Computed values

Q: What does DFT-r2SCAN give for ScTaPd2Sn2 (space group Pmn21)?
A: The pressure coefficient of the band gap dE_g/dP is -1.6 meV/GPa, the calculated volume deformation potential of the band gap a_V is 0.20 eV, the calculated V(∂E_g^dir/∂V) is -0.10 eV and the bulk modulus is 129 GPa.